Computed values

compound & space group & theory & result \\
\hline
mercury & Cmmm & r2SCAN & DOS(EF) 0.27 per eV per atom \\
Ca3LaIn4 & P4/mmm & r2SCAN & calculated band-gap energy 0.00 eV \\
intermetallic La3Pd4Ag2 & C2/m & r2SCAN & n(La 5d) per atom summed over filled states 2.1; occupied La 5d band center relative to the Fermi level -2.33 eV; n(La 4f) per atom summed over filled states 0.2; occupied La 4f band center relative to the Fermi level -2.40 eV; n(Pd 4d) per atom summed over filled states 9.3; occupied Pd 4d band center relative to the Fermi level -3.08 eV \\
Cu2As & P4/nmm & r2SCAN & average partial charge on copper by Bader partitioning 0.21 e; average partial charge on arsenic by Bader partitioning -0.42 e \\